DFT results

Within RPBE + transition-state theory with r2SCAN vibrations, an iridium vacancy on the (111) face of fcc iridium (ideal cut) (remark: the same calculation in r2SCAN missed its lab check on pure metals' adatoms) is found to have a log10 of the defect's own diffusion coefficient in cm²/s at 300 °C of -19.4, a log10 of the surface mass-transport diffusivity δD in cm³/s at 100 °C of -56.3, a log10 of the surface mass-transport diffusivity δD in cm³/s at 300 °C of -39.6 and a log10 of the surface mass-transport diffusivity δD in cm³/s at 400 °C of -35.0.
Within PBEsol + transition-state theory with r2SCAN vibrations, a Si self-interstitial in TiSi<sub>2</sub> (Cmcm) (remark: the same calculation in r2SCAN missed its lab check on diffusion in compounds) is found to have a log10 of the defect's own diffusion coefficient in cm²/s at 300 °C (along c) of -10.5.
Within PBEsol + transition-state theory with r2SCAN vibrations, Hf on Si's site paired with one Si vacancy in HfSi (Pnma) (remark: the same calculation in r2SCAN missed its lab check on diffusion in compounds) is found to have a log10 of the defect's own diffusion coefficient in cm²/s at 300 °C (along a) of -31.7.
the Si vacancy on Mo/Si-terminated A15 Mo3Si(100) (ideal cut, lowest-energy termination) was studied in RPBE + transition-state theory with r2SCAN vibrations (remark: the same calculation in r2SCAN missed its lab check on pure metals' adatoms; a lower path may exist), where its log10 of the defect's own diffusion coefficient in cm²/s at 300 °C (along the slower of two perpendicular surface axes) equals -32.6, its log10 of the surface mass-transport diffusivity δD in cm³/s at 100 °C (along the slower of two perpendicular surface axes, stoichiometric crystal) equals -94.0, its log10 of the surface mass-transport diffusivity δD in cm³/s at 300 °C (along the slower of two perpendicular surface axes, stoichiometric crystal) equals -63.5 and its log10 of the surface mass-transport diffusivity δD in cm³/s at 400 °C (along the slower of two perpendicular surface axes, stoichiometric crystal) equals -55.0.
Within RPBE + transition-state theory with r2SCAN vibrations, Si vacancy in NbSi2 (P6222) (remark: the same calculation in r2SCAN missed its lab check on diffusion in compounds) is found to have a log10 of the defect's own diffusion coefficient in cm²/s at 300 °C (along c) of -8.8.
Within r2SCAN + transition-state theory with r2SCAN vibrations, a Lu self-interstitial in LuSi (Cmcm) (remark: this method missed its lab check on diffusion in compounds; its lowest form is Lu on Si's site plus Si interstitial) is found to have a log10 of the defect's own diffusion coefficient in cm²/s at 300 °C (along a) of -10.6.
Within PBEsol + transition-state theory with r2SCAN vibrations, a lone copper atom adsorbed on the (210) plane of its own fcc crystal (Cu) (ideal cut) (remark: the same calculation in r2SCAN missed its lab check; this ideal face wouldn't be stable in equilibrium) is found to have a log10 of the defect's own diffusion coefficient in cm²/s at 300 °C (along [001]) of -8.2.
A Pt self-interstitial in Pt<sub>2</sub>Al<sub>3</sub> (P-3m1) was studied in r2SCAN + transition-state theory with r2SCAN vibrations (remark: this method missed its lab check on diffusion in compounds; a lower path may exist), where its log10 of the defect's own diffusion coefficient in cm²/s at 300 °C (along c) equals -29.3.